Simulation summary

We ran r2SCAN+rVV10 on Cs2 Pb1 Zn1 (Cmcm, No. 63) and found that its total magnetic moment per atom is 0.00 μ_B/atom.

We ran DFT (r2SCAN) on NiPt2Zn (I4/mmm) and found that its total magnetic moment per atom is 0.34 μ_B/atom.

When Ba2 La1 O6 Pu1 (P2$_{1}$/c, No. 14) is calculated with DFT (r2SCAN), the total magnetic moment per atom is 0.00 μ_B/atom.

When F5 O1 Rb2 V1 (Imm2, No. 44) is calculated with DFT (r2SCAN), the total magnetic moment per atom is 0.00 μ_B/atom.